DFT results

| crystal | system | theory | remark | relative energy with respect to the ferroelectric Pca2_1 phase [meV per formula unit] |
|---|---|---|---|---|
| P21/c monoclinic phase of ZrO2 with Gd dopants at 12.5% of cation sites and charge-neutralizing O vacancies at 3.12% of sites | cell and ions relaxed to zero stress, single Zr28Gd4O62 SQS cell | HSE06 on r²SCAN+rVV10 geometries | not checked against measurements; a more distorted form of the stress-free polar phase is lower | -48.6 |